crystal	space group	system	functional	result
PdRh2Ca8	Cm	-	r²SCAN	average volume per atom 29.7 Å³/atom
Np2TlK3S6	C2/m	-	r2SCAN+rVV10	magnitude of the spin contribution to the neptunium magnetic moment in the presence of SOC 2.70 μ_B
ordered IrGa0.5Al1.5	Pmc2_1	-	r²SCAN	theoretical band gap 0.00 eV
SnSb4Se7	P21/m	119Sn Mössbauer spectrum	r2SCAN+rVV10	δ(Sn) relative to CaSnO3 or SnO2 3.50 mm/s; quadrupole splitting (QS) at the Sn site 0.71 mm/s; EFG V_zz (Sn) -8.60 ×10²¹ V/m²; electric field gradient asymmetry η at the tin nucleus 0.10